Calculated properties

* AlN, Zn(Al)-Ti(Al) pair, charge-state-specific ground-state geometry: DD-r2SCAN (remark: not checked against measurements) relaxation volume at charge -1, Fermi level at the top of the valence band 8.8 Å³, relaxation volume in charge state -1 with the Fermi level at the conduction band minimum 1.8 Å³, strain derivative of the defect formation energy, dE_f/dε, for biaxial tension in the (001) plane, q = -1, EF at the VBM -353 meV/%, minimum ∂E_form/∂ε over orientations, uniaxial tension along [100] with lateral relaxation, charge state -1, Fermi level at Ev -128 meV/%, formation energy change per unit tensile strain under [100] uniaxial stress, highest value over orientations, q = -1, EF at the valence band maximum -120 meV/%
* amorphous In-Ga-Zn oxide (In:Ga:Zn = 1:3:6), O atom (bonded to 2 In and 2 Zn; 3.51 Å from the defect) at interstitial H (charge -1; as a hydroxyl; nearest metals Zn at 2.5 Å, Zn at 2.6 Å, In at 2.7 Å, In at 2.8 Å and In at 3.1 Å): HSE06 on r2SCAN geometries (remark: such values missed their lab check; a learned potential made the glass; metals trap two of the electrons, and in HSE06 such forms are almost never as stable as charge +1) NQCC C_Q for ¹⁷O 3.45 MHz
* amorphous InGaZnO4 of low density (4.75 g/cm³), O atom (neighbours Ga at 1.87 Å (which has 5 O), Ga at 1.87 Å (4 O), Ga at 1.96 Å (5 O)), defect-free, quenched sample 7, 1 eV broadening, energy scale calibrated to ZnO's measured peak: LAK with a full core hole on r2SCAN geometries (remark: not checked against measurements; a learned potential made the glass) σ_peak (O K-edge absorption, 1st of 2 peaks) 1.21 Mb, peak absorption cross section at the oxygen K edge (2nd peak out of 2) 1.02 Mb
* bare (0001) β-Si3N4, N atom (in C8H19N2Si; bonded to C and Si, and to Si of the surface; N-C 1.53 Å, N-Si 1.84 Å, N-surface Si 1.77 Å) of reacted SiH2(NHtBu)2 (split into C8H19N2Si (on N and Si), H (on Si) and 2 × H (on N)), 0.67 nm⁻² coverage: HSE06 ΔSCF on r2SCAN+rVV10 geometries (remark: not checked against measurements; the surface is metastable, as it has a lower form; other products may be lower) core-level N 1s binding-energy shift (relative to N bonded to H, C and Si in gaseous SiH2(NHtBu)2) -0.20 eV
* GaN, Mn(Ga)-As(N) pair, charge -1, spin 5/2, about C3v symmetry, nucleus: N with 4 Ga at 1.96 to 1.99 Å, 2.68 Å from the atom with the most spin: DD-PBE0 on HSE06 geometries isotropic hyperfine parameter A_iso of ¹⁴N 5.44 MHz, ¹⁴N anisotropic hyperfine constant b (A∥ = a + 2b) 0.39 MHz, ¹⁴N quadrupole coupling constant e²qQ/h 0.11 MHz, integrated spin magnetization in the atom's Voronoi volume 0.046 electrons
* alpha-Al2O3 in No. 167, Va(Al)-Hf(Al) pair, charge-state-specific ground-state geometry: HSE06 (remark: the supercell may bias an open shell's anisotropy; not checked against measurements) strain derivative of the defect formation energy, dE_f/dε, for biaxial tension in the (001) plane, q = -1, EF at the VBM -301 meV/%, minimum ∂E_form/∂ε over orientations, uniaxial tension along [100] with lateral relaxation, charge state -1, Fermi level at Ev -139 meV/%, formation energy change per unit tensile strain under [100] uniaxial stress, highest value over orientations, q = -1, EF at the valence band maximum -44 meV/%
* surface site with coordination number 5 on α-AlF3(01-12), reaction Al(acnac)2* + F* + Hacnac(g) → Al(acnac)3* + HF(g) (acnac = 4-iminopent-2-en-2-olate) at a top Al atom (originally bonded to 5 F), cell area 1.92 nm²: r2SCAN+rVV10 (remark: not checked against measurements; a state may be metastable) reaction energy of the ligand's uptake 1.41 eV
* CH adsorbed on (110)-oriented, Al/Ni-terminated NiAl after prior adsorption of 5.3 Al(CH3) per nm², A = 0.94 nm²: RPBE//rev-vdW-DF2 (remark: the same calculation in rev-vdW-DF2 missed its lab check on clean surfaces) formation energy relative to CH4(g) and H2(g) 1.95 eV, change in adsorption energy relative to the clean surface (positive = weaker binding) 0.14 eV
* amorphous In-Ga oxide (In:Ga = 3:1), In atom (bonded to 5 O; 3.99 Å from the defect) at an O vacancy (charge +2; the missing O was bonded to 3 In; nearest metals In at 2.5 Å, In at 2.6 Å, In at 2.9 Å, Ga at 3.1 Å and In at 3.2 Å): r2SCAN (remark: such values missed their lab check, which had only other elements; a learned potential made the glass; includes a lasting rearrangement of the glass) ¹¹⁵In NQCC (C_Q) -329 MHz, η (EFG) 0.59
* SiHI2* on NbSi2(10-12) (Si-terminated) with 5.2 I per nm² pre-adsorbed, A = 1.53 nm²: optB88-vdW//rev-vdW-DF2 (remark: the same calculation in rev-vdW-DF2 missed its lab check on clean surfaces; the surface itself rearranges) reaction energy to form it from the gases HI, SiH4 and H2 -2.08 eV
* gas-phase abstraction Mo((CH3)3CN)2Cl2 + H → Mo(CH3C(CH2)(CH3)N)((CH3)3CN)Cl2 + H2: ωB97X-D3(BJ) length of the reacting C–H bond in the first reactant 1.10 Å, C-H Mayer BO (reacting bond, reactant 1) 0.97, q(Mo) (Hirshfeld, reactant 1) 0.70 e, Hirshfeld (stockholder) charge on the carbon atom at the site of reaction in the first reactant -0.11 e
* gaseous BH2(CO), name: carbonyldihydridoboron: binary-encounter-Bethe (BEB) theory on G0W0 levels//ωB97X-D3(BJ) (remark: not checked against measurements) electron energy at the ionization cross section maximum 80 eV
* m-ZrO2, Mg(Zr) defect, spin state with total moment 0 μB for defect charge 0 and 1 μB for defect charge -1: DD-r2SCAN (remark: one charge is never the lowest (negative U); from an extrapolated curve; such values missed their lab check) Franck–Condon relaxation energy in charge state 0 after a vertical transition from charge state -1 2.91 eV
* monoclinic HfO2(001) hydroxylated to 7.6 bridged OH groups/nm², C atom (in C11H24N3Zr; bonded to 3 H, N and Zr) of reacted ZrCp(NMe2)3 (turned into C11H24N3Zr (with H from the slab, on Hf and O)), 0.95 nm⁻² coverage: r2SCAN ΔSCF on r2SCAN+rVV10 geometries (remark: its lab check passed, but had no case like this; other products may be lower) C 1s binding energy (referenced to the vacuum level of the adsorbate-free surface, calibrated to one measured line) 290.20 eV
* H2 adsorbed on Ru(0001) precovered with 1.9 cod per nm², 1.59 nm² cell, cod: 1,5-cyclooctadiene: r2SCAN+rVV10//rev-vdW-DF2 (remark: the same calculation in rev-vdW-DF2 missed its lab check on clean surfaces; an adsorbed state may be short-lived; only a state on top of the layer, and a chemisorbed one may have been missed) adsorption energy, with more negative values meaning stronger binding 0.01 eV
* single W adatom on Cu(100) with Ga in a quarter of its top layer: transition-state theory on RPBE with r2SCAN+rVV10's prefactor (remark: not checked against measurements; the adatom is metastable, as it's lower once it enters or rearranges the surface; functionals disagree on its spin; the added element's arrangement is assumed) site-to-site jump frequency per path along the easiest direction at 25 °C 6.0 s⁻¹, site-to-site jump frequency per path along the easiest direction at 100 °C 1300 s⁻¹, site-to-site jump frequency per path along the easiest direction at 250 °C 570000 s⁻¹, site-to-site jump frequency per path along the easiest direction at 400 °C 1.7e+07 s⁻¹